Computed values

According to r2SCAN, InMoNbC in P-3m1 has a density of states within about 0.2 eV of the Fermi level of 0.502 states/eV per atom.
According to PBEsol, MgSbTe2Cl in C2/m has a hole mass (harmonic mean over directions) of 0.477 m_e, a shear modulus (Hill average) of 15.05 GPa, a Young's modulus (Hill average) of 37.76 GPa, a Poisson's ratio (Hill average) of 0.254 and a longitudinal speed of sound in a polycrystal of 3.059 km/s.
According to revTPSS, Ge2TeS3 in C2 has a volume of 25.3 Å³/atom.
According to PBEsol, Ba2SnOS3 in Immm has an elastic Debye temperature of 282.3 K.